r2SCAN predicts that an O atom (bonded to 1 In and 3 Zn; 3.06 Å from the defect) at an O vacancy holding one H (charge -1; as H on metal; the missing O was bonded to 1 In and 3 Zn; nearest metals In at 1.4 Å, Zn at 1.8 Å, Zn at 2.1 Å, Zn at 2.7 Å and Zn at 3.3 Å) in amorphous In-Zn-O with In:Zn = 1:3 (remark: such values missed their lab check; a learned potential made the glass; it may ionize in a larger cell; metals trap two of the electrons, and in HSE06 such forms are almost never as stable as charge +1) has a quadrupole coupling C_Q of ¹⁷O of -1.41 MHz and a field-gradient asymmetry η of 0.47.

rev-vdW-DF2//r²SCAN+rVV10 predicts that the etch step (*O)SiF3 + HF(g) + H2O(g) → *OH + H2O(g) + SiF4(g) (HF breaking the last Si-O back bond, with H2O as the proton's relay; once the site has reacted with 1 HF) on fluorine-terminated (0001) surface of α-quartz SiO2 (9.7 F atoms per nm²) (periodic slab with a lateral area of 1.44 nm²) (remark: r2SCAN+rVV10 missed its lab check on barriers; a higher saddle may lie on the way; the saddle covers only a later part of the step) has an activation barrier (from the adsorbed state) of 0.99 eV, a transition-state energy (relative to the separated reactants) of 0.27 eV and an overall barrier (largest rise from any state to a later one, desorption included) of 0.99 eV.

r²SCAN-D4/SMD//B3LYP-D4 predicts that the aqueous-phase oxidation of GaCl2(H2O)-SbH2 (a model cluster for GaSb) with Br2 at the Ga-Sb bond (stepwise oxidation mechanism, 3 additional explicit waters, etchant concentration 1 mol/L) (remark: this method missed its lab check; no saddle was found, so a constrained structure stands in for it; includes the metal's uptake of water; the metal may hold too few waters) has a Gibbs energy of the second transition state relative to the separated reactants (Sb-Br forms, 25 °C) of -148.7 kJ/mol.

harmonic transition-state theory on optB88-vdW//rev-vdW-DF2 predicts that the reaction SiCl2* → SiCl* + Cl* on Si-terminated tetragonal MoSi2(112) (remark: the same calculation in rev-vdW-DF2 missed its lab check on barriers) has a log10 of the forward rate constant in s⁻¹ (200 °C) of 9.1, a log10 of the forward rate constant in s⁻¹ (300 °C) of 9.7, a log10 of the forward rate constant in s⁻¹ (400 °C) of 10.1 and a log10 of the reaction probability per collision from the gas (300 °C) of 0.0.

PBEsol on rescaled r²SCAN geometries predicts that a free-standing [2-1-10] nanowire (d = 1.54 nm) of hexagonal CW (#187) (52 atoms/cell, cell formula W26C26, 300 K, I ∥ wire axis) (remark: not checked against measurements; functionals differ widely on its moments; its moments gain little, and may vanish with more k-points; the k-mesh may miscount a channel) has a ballistic conductance (Fermi level shifted by -0.2 eV) of 13.1 G₀, a ballistic conductance (Fermi level shifted by -0.1 eV) of 12.9 G₀, a ballistic conductance (Fermi level shifted by +0.1 eV) of 12.6 G₀ and a ballistic conductance (Fermi level shifted by +0.2 eV) of 15.0 G₀.

r²SCAN + Landauer transport gives the Σ9 (221)[1-10] symmetric tilt grain boundary in fcc Ir (remark: this method missed its lab check) a specific resistance of 0.636 fΩ m², a mean electron reflection probability of 55.4 % and a Landauer conductance per area of 0.8717 ×10¹⁵ S/m².

r²SCAN ΔSCF gives a Ga atom (with a share of the trapped electrons; neighbours O at 1.86, 1.88 and 1.89 Å; nearest metal Ga at 2.45 Å; 1.58 Å from the defect) at an O vacancy (charge 0; the missing O was bonded to 1 In and 2 Ga; nearest metals Ga at 1.4 Å, Ga at 1.6 Å, In at 2.6 Å, In at 3.8 Å and In at 3.9 Å) in amorphous In-Ga-O with In:Ga = 1:1 (remark: not checked against measurements; a learned potential made the glass) a core-level Ga 2p binding-energy shift (relative to its element's mean in the defect-free film) of -0.45 eV.

r2SCAN gives a N_O-W_In pair in monoclinic GaInO4Zn (#10) (Ga and Zn ordered in rows, charge +2, Cs symmetry, local vibrational mode: the only one, mainly a stretch of W-N) a share of the mode's kinetic energy (on the defect's N) of 0.86 and a share of the mode's kinetic energy (on a W 1.80 Å from the defect's N) of 0.04.

PBEsol ΔSCF on r²SCAN+rVV10 geometries predicts that a surface Si atom (bonded to 2 H and 2 Si; 0.1 Å above the adsorbate-free surface's top heavy atom) beside reacted F2 (split into 2 × F (on Si)) on Si(100)-(2×1), with one H on each dimer atom (coverage 0.85 per nm²) (remark: other products may be lower) has a core-level Si 2p3/2 binding energy (from the vacuum level of the adsorbate-free surface, calibrated to one measured line) of 104.25 eV and a core-level Si 2p3/2 binding-energy shift (relative to the substrate's own line) of 0.26 eV.

r2SCAN predicts that Ta diffusion via vacancies in hexagonal Zr (#194) (occupying the Zr lattice site, associated with a missing Zr atom) has a magnetic moment of Ta (in the lowest state) of 0.0 μB, a relaxation volume (in the lowest state) of -16.2 Å³ and a shortest Ta-Zr distance (in the lowest state) of 3.10 Å.

LAK on r²SCAN geometries predicts that an In atom (neighbours O at 2.03, 2.12, 2.20, 2.22 and 2.25 Å; nearest metal Zn at 3.14 Å; 2.03 Å from the defect) at an O vacancy holding one H (charge 0; as H on metal; the missing O was bonded to 2 In, 1 Ga and 1 Zn; nearest metals In at 2.0 Å, In at 2.0 Å, In at 2.6 Å, In at 3.3 Å and Ga at 3.5 Å) in amorphous 5:1:3 indium-gallium-zinc oxide (remark: a learned potential made the glass; the structure isn't a minimum in HSE06; it may ionize in a larger cell; this form is never the stable one in HSE06) has a net s spin on the atom (in its PAW sphere) of 0.032 electrons, a net p spin on the atom (in its PAW sphere) of 0.028 electrons and a net d spin on the atom (in its PAW sphere) of 0.009 electrons.

rev-vdW-DF2 gives C6* chain scission to CCCC* and C2* on Mo(110) (chain-C6: a chain of bare carbon atoms) (remark: not checked against measurements) a reaction energy (each species adsorbed separately) of -0.87 eV.

rev-vdW-DF2//r²SCAN+rVV10 predicts that the reaction 1/2 Cl2(g) → Cl(surface) on Cl-covered Al(111) at a coverage of 3.6 Cl atoms/nm², starting from the clean surface (lateral cell area of 0.83 nm²) (remark: r2SCAN+rVV10 missed its lab check; a rebuilt layer, which a real surface needn't reach) has a mean reaction energy (from zero up to this coverage) of -2.10 eV and a mean reaction energy (from 1.2 per nm² up to this coverage) of -2.08 eV.

r²SCAN+rVV10 gives a neutral In atom on Ga's site in clean GaN(0001)-2×2 with Ga adatoms, strained by +3.0% in its plane (1.11 nm² slab cell) a mean length of the In atom's bonds to the host (in an adatom's place) of 2.65 Å, a mean length of the In atom's bonds to the host (in the top atomic layer (a site that bears an adatom)) of 2.37 Å, a mean length of the In atom's bonds to the host (in the top atomic layer (a threefold site)) of 2.15 Å, a mean length of the In atom's bonds to the host (in the third atomic layer) of 2.16 Å and a mean length of the In atom's bonds to the host (in the fifth atomic layer) of 2.15 Å.

scalar-relativistic ωB97M-V predicts that the Se–Kr pair (neutral atoms, isolated) (lowest-energy state found, zero impact parameter, as a function of c.m. collision energy) (remark: not checked against measurements) has a distance of closest approach (at 1 eV) of 2.431 Å, a distance of closest approach (at 3 eV) of 1.984 Å, a distance of closest approach (at 10 eV) of 1.682 Å, a distance of closest approach (at 30 eV) of 1.415 Å, a distance of closest approach (at 100 eV) of 1.115 Å and a distance of closest approach (at 300 eV) of 0.847 Å.

r²SCAN ΔSCF gives a Zn atom (neighbours O at 1.85, 1.88 and 1.95 Å; nearest metal Zn at 2.90 Å; 2.43 Å from the defect) at an O vacancy (charge +2; the missing O was bonded to 2 In and 2 Zn; nearest metals In at 2.2 Å, Zn at 2.3 Å, Zn at 2.4 Å, In at 2.6 Å and Zn at 3.4 Å) in amorphous In-Zn oxide (In:Zn = 1:2) (remark: not checked against measurements; a learned potential made the glass; includes a lasting rearrangement of the glass; without the cell's charged background, about 0.2 eV higher per unit of positive charge) a core-level Zn 2p binding-energy shift (relative to its element's mean in the defect-free film) of 1.12 eV.

r²SCAN + T-matrix and Boltzmann transport gives F on O's site in wurtzite BeO (P63mc) (charge +1, no free-carrier scattering, 1e20 defects/cm³, averaged over directions) (remark: this method missed its lab check on dopants that give free carriers; the defect's scattering is probably a little low) a lattice thermal conductivity at 200 K of 382 W/(m K), a lattice thermal conductivity at 400 K of 176 W/(m K) and a lattice thermal conductivity at 600 K of 113 W/(m K).

r²SCAN on r²SCAN+rVV10 geometries predicts that the reaction Si-N + H2 → Si-H + H-N of one molecule with one Si-N bond in amorphous hydrogenated silicon nitride (SiN:H) with 20 atomic percent hydrogen (simulation cell Si44N62H26) (one scissile bond of 1.78 Å chosen for a low-energy product, 4 N around the attacked Si, 3 Si around the leaving N at 124° and 124° to the scissile bond) (remark: the same calculation in r2SCAN+rVV10 missed its lab check on reaction energies; the glass is a bond-switching model) has a reaction energy (from the free gas and the empty glass, negative if favourable) of -0.60 eV.

HSE06 ΔSCF on r²SCAN geometries predicts that P on Si's site in Si2N2O (Cmc21) (charge -1, atom: P with 1 O at 1.61 Å and 2 N at 1.76 to 1.78 Å, part of the defect) (remark: such values missed their lab check, which had only other elements) has a core-level P 2p binding-energy shift (relative to P on Si's site at charge +1) of -3.90 eV.

HSE06 predicts that interstitial Sb in diamond-cubic Ge (Fd-3m) (in the lowest form on its migration path) (remark: a rival form or path lies close; the same calculation in r2SCAN missed its lab check) has a relaxation volume (charge +1, Fermi level at the valence band top) of 34.7 Å³ and a relaxation volume (charge +1, Fermi level at the conduction band bottom) of 42.8 Å³.

harmonic transition-state theory on optB88-vdW//rev-vdW-DF2 gives the reaction Ru(EtCp)(dmpd)* + H* → Ru(EtCp)* + Hdmpd* on Ru(0001) precovered with 10.1 H per nm² (1.59 nm² cell, Hdmpd: 2,4-dimethyl-1,3-pentadiene, dmpd: 2,4-dimethylpentadienyl) (remark: the same calculation in rev-vdW-DF2 missed its lab check on clean surfaces' barriers; the barrier may be too high, as the path starts above the reactants' lowest state; the search may have missed a lower arrangement of the layer; the path may rise further; only an estimate, as no saddle converged; may be too fast, as any rise to the separated fragments isn't counted) a log10 of the forward rate constant in s⁻¹ (200 °C, per site at unit coverages) of -0.2, a log10 of the forward rate constant in s⁻¹ (300 °C, per site at unit coverages) of 2.2 and a log10 of the forward rate constant in s⁻¹ (400 °C, per site at unit coverages) of 3.9.

RPBE//r²SCAN+rVV10 predicts that the reaction N(surface) + 3/2 Cl2(g) → 3 Cl(surface) + 1/2 N2(g) on initially clean TiN(100) with 2.8 nm⁻² of N replaced, each by 3 Cl (lateral cell area of 0.71 nm²) (remark: not checked against measurements; a rebuilt layer, which a real surface needn't reach) has a mean reaction energy (from zero up to this coverage) of -3.84 eV.

PBEsol predicts that RuAl (CsCl prototype) with Ru replaced by Co at the Σ5 [001](310) STGB (solute concentration per unit boundary area: 1.18 nm⁻²) (remark: not checked against measurements; the functionals disagree on the sign) has a segregation energy from the same sort of site in bulk RuAl (negative if bound) (most stable site) of 0.34 eV.

transition-state theory with Eckart tunneling on PBE0-D3(BJ)//ωB97X-D3(BJ) gives the gas-phase formation of MoO(HCOO)Cl3 and HCl from MoOCl4 and HCOOH by protonolysis (remark: the same calculation in ωB97M-V missed its lab check on rates; overstated, as the saddle lies below the reactants) a log10 of the rate constant in cm³ molecule⁻¹ s⁻¹ (100 °C, high-pressure limit) of -13.9, a log10 of the rate constant in cm³ molecule⁻¹ s⁻¹ (200 °C, high-pressure limit) of -13.8, a log10 of the rate constant in cm³ molecule⁻¹ s⁻¹ (300 °C, high-pressure limit) of -13.8 and a log10 of the rate constant in cm³ molecule⁻¹ s⁻¹ (400 °C, high-pressure limit) of -13.7.

scalar-relativistic r²SCAN gives an isolated pair of neutral Ne and Cu atoms (lowest electronic state found, positive if the Cu end is positive) a dipole moment (0.15 Å apart) of -3.59 D, a dipole moment (0.2 Å apart) of -3.10 D, a dipole moment (0.25 Å apart) of -2.60 D, a dipole moment (0.3 Å apart) of 1.08 D, a dipole moment (0.35 Å apart) of 1.03 D and a dipole moment (0.4 Å apart) of 1.25 D.

transition-state theory on rev-vdW-DF2//r²SCAN+rVV10 predicts that H2 adsorbed on amorphous Ta2O5 with 4.7 OH per nm², carrying the product of O-H* + Ru(dmbd)(CO)3 → O-Ru(CO)3(dmbd·H)* (lateral cell area: 1.27 nm²) (remark: not checked against measurements; one patch of a glass that a learned potential made; the precursor's own reaction is doubtful; the slab has a lower form) has a Arrhenius activation energy of molecular desorption (250 °C) of 0.02 eV, a log10 of the rate constant of molecular desorption in s⁻¹ (150 °C) of 12.4, a log10 of the rate constant of molecular desorption in s⁻¹ (250 °C) of 12.5, a log10 of the rate constant of molecular desorption in s⁻¹ (350 °C) of 12.5 and a log10 of the rate constant of molecular desorption in s⁻¹ (450 °C) of 12.5.

HSE06 gives a vacancy of B beside an adatom of H in free-standing monolayer h-BN (remark: an unsure charge correction; a charge is only barely stable; such values missed their lab check) a transition level above valence band (-1/-2) of 5.66 eV and a transition level relative to the vacuum level (-1/-2) of -0.91 eV.

r2SCAN gives a Si dangling bond (backed by two O and one Si) near the interface of SiO2 on Si(001) (model 2) (0.9 Å into the amorphous SiO2 from interface 1, total charge 0, reaction: Si-H → bare Si + H in a nearby bond) (remark: one path at one site in one model; more than one step, with one saddle converged; only H's modes are counted, with one too many at the saddle; the same calculation in HSE06 missed its lab check) a zero-point correction to the forward barrier (with hydrogen) of -0.079 eV, a zero-point correction to the forward barrier (with deuterium) of -0.056 eV, a zero-point correction to the reverse barrier (with hydrogen) of -0.071 eV, a zero-point correction to the reverse barrier (with deuterium) of -0.050 eV, a zero-point correction to the reaction energy (with hydrogen) of -0.008 eV and a zero-point correction to the reaction energy (with deuterium) of -0.006 eV.

PBEsol ΔSCF on r²SCAN+rVV10 geometries predicts that an F atom (in C2F3O2; bonded to C; one of 3 alike) of reacted CF3COOH (split into C2F3O2 (on Hf) and H (on O)) on amorphous HfO2 with 6.7 OH groups/nm² (surface concentration Γ = 0.84 nm⁻²) (remark: its lab check passed, but had no case like this; one small patch, and a learned potential made the glass; other products may be lower) has a core-level F 1s binding energy (from the vacuum level of the adsorbate-free surface, calibrated to one measured line) of 693.08 eV.

r2SCAN predicts that a Zn atom (bonded to 4 O; 3.86 Å from the defect) at an O vacancy holding one H (charge -1; as H on metal; the missing O was bonded to 3 In and 1 Ga; nearest metals Ga at 1.6 Å, In at 2.2 Å, In at 2.4 Å, In at 2.5 Å and Ga at 3.4 Å) in amorphous 2:1:2 indium-gallium-zinc oxide (remark: not checked against measurements; a learned potential made the glass; the structure isn't a minimum in HSE06; it may ionize in a larger cell; metals trap two of the electrons, and in HSE06 such forms are almost never as stable as charge +1; without the cell's charged background, about 0.2 eV higher per unit of positive charge; with the core hole its sign may differ) has an initial-state Zn 1s binding-energy shift (relative to its element's mean in the defect-free film) of 0.19 eV and an initial-state Zn 1s binding-energy shift (relative to the same atom without the defect) of -0.15 eV.

r²SCAN+rVV10 predicts that Lu-doped m-Hf0.5Zr0.5O2 (P21/c), 6.25 cat% Lu, with 1.56% compensating O vacancies (0% biaxial strain relative to the polar phase's (111) plane, lowest-energy orientation for this phase, one Hf15Zr15Lu2O63 SQS cell) (remark: the monoclinic phase is strongly distorted) has an effective coordination number of O of 3.2 and a mean bond length of O of 2.129 Å.

collision-limit rate theory on PW6B95-D3(BJ)//ωB97X-D3(BJ) gives the gas-phase formation of Ir(CH3O)Cl2 and HCl from IrCl3 and CH3OH by protonolysis (remark: the same calculation in ωB97M-V missed its lab check on rates; no saddle was found, and the real rate may be far lower; a ground state's spin is unsure; needs a change of spin, so may be far slower; the pair may be trapped as a complex; a second search found a slower path, over a saddle; strong spin-orbit coupling is left out) a log10 of an upper bound on the rate constant in cm³ molecule⁻¹ s⁻¹ (100 °C, singlet path, high-pressure limit) of -14.0, a log10 of an upper bound on the rate constant in cm³ molecule⁻¹ s⁻¹ (200 °C, singlet path, high-pressure limit) of -13.4, a log10 of an upper bound on the rate constant in cm³ molecule⁻¹ s⁻¹ (300 °C, singlet path, high-pressure limit) of -12.9 and a log10 of an upper bound on the rate constant in cm³ molecule⁻¹ s⁻¹ (400 °C, singlet path, high-pressure limit) of -12.6.